Simulation summary

compound, symmetry, functional, elastic modulus C13 [GPa], elastic modulus C33 [GPa], elastic modulus C44 [GPa], Voigt-Reuss-Hill Poisson ratio ν_VRH, polycrystalline longitudinal sound velocity [km/s], aggregate shear-wave velocity VS [km/s]
Zn3SeTe2, P3m1, DFT-PBE, 26.05, 89.44, 20.70, 0.284, 3.821, 2.098